Calculated properties

According to r2SCAN+rVV10, Cs2TlErBr6 (P21/c, monoclinic) (remark: 4f moments left out) has a net magnetic moment μ of 0.0 μB/atom.

At the r2SCAN level, Si3N4 (silicon nitride) (R-3, rhombohedral) shows a net magnetic moment μ of 0.0 μB/atom.